DFT results

formula & space group & system & functional & remark & result \\
\hline
CaPb$_3$Ge$_2$O$_8$ & C2, #5 & ε = +1% along [010], all other strain components zero & r2SCAN meta-GGA & - & CBM effective mass 1.28 m₀ \\
CaGaSn & P63/mmc & - & BEEF-vdW & doubtful & DOS within ~0.4 eV of E$_F$ 0.183 states/eV per atom \\